Calculated properties

DFT (LDA) predicts that antiperovskite Ca3OPb has a formation energy of -1.82 eV per atom.
DFT (r2SCAN) predicts that BC2N [P222_1] (ε_biax = -1.6% in the (010) plane) has a mean electronic relative permittivity of 5.446.
DFT (PBE) gives Bi2CdPb [P-4m2] (external pressure of 2 GPa) a density of states within about 0.2 eV of the Fermi level of 0.277 states/eV per atom and a mean Fermi velocity of 5.021 10⁵ m/s.
revPBE gives TiGeN2O [Cm] (+3% shear strain between [001] and [010]) a hole mass (harmonic mean over directions) of 1.537 m_e.
PET-MAD-S 1.6 (machine-learned potential) gives CuNaS [P4/nmm] (ε_biax = +2% in the (001) plane) a lowest optical phonon at the zone centre (negative if imaginary) of 82.09 cm⁻¹.
PET-OMat-S (machine-learned potential) predicts that CaPbSn2O6 [P4/mmm] has a volume of 13.8 Å³ per atom.
vdW-DF-cx gives gamma-InSe [R3m] a calculated band gap of 0.20 eV. As measured, it has a band gap of 1.25 eV (γ, single crystal, 298 K, PL peak energy, exfoliated multilayer flake about 20 nm thick, photoluminescence).
DFT (PBEsol) gives GaO3Sc [R-3c] a volume of 11.5 Å³ per atom.